First-principles data

1. Cu₂AuGa₂ (space group C2/m, #12): DFT (r2SCAN) real dielectric function ε_1(633 nm) -15, Im(ε) at 633 nm 19
2. MnAu₃ (space group P4/mmm, #123): DFT (r2SCAN) first-neighbor distance r(Mn–Au) 2.80 Å, shortest Au–Au distance 2.81 Å
3. Sr₆YMn(BO₃)₆ (space group P-1, #2): hybrid DFT (HSE06) largest absolute integrated magnetization in any Mn atomic sphere 3.38 Bohr magnetons
4. TbP₅O₁₄ (space group P2₁/c, #14): DFT (r2SCAN) effective mass of electrons 0.55 mₑ